rev-vdW-DF2 run on orthorhombic ordered Mo0.75W0.25Te2 (Imm2, #44) (remark: doubtful) finished: mean electron effective mass = 0.48 m_e
PBEsol run on Al4Sb3As (P-43m) finished: mean electron effective mass = 0.16 m_e
PBE+D3 run on trigonal Ga4Al4P7As (P3m1, #156), uniaxially strained by -1% along [0001] finished: mean electron effective mass = 0.19 m_e
revPBE run on hexagonal K5SCl3 (P-62m, #189) finished: mean electron effective mass = 0.55 m_e
PBE run on lonsdaleite (C) (P63/mmc), +1% biaxial strain in the (0001) plane finished: mean electron effective mass = 0.39 m_e; vs measured: unstrained C (diamond, Fd-3m): electron mass = 0.386 m_e (single crystal, conductivity, time-resolved cyclotron resonance)
LDA run on cubic BaCl2 (Fm-3m), +1.5% uniaxial strain along [001] (remark: doubtful) finished: mean electron effective mass = 0.85 m_e
PBE+D4 run on orthorhombic RbNaLi2O2 (Pmn21, #31), uniaxially strained by +2.4% along [001] finished: mean electron effective mass = 0.46 m_e
PBE run on CsKNiF6 (F-43m) finished: mean electron effective mass = 4.26 m_e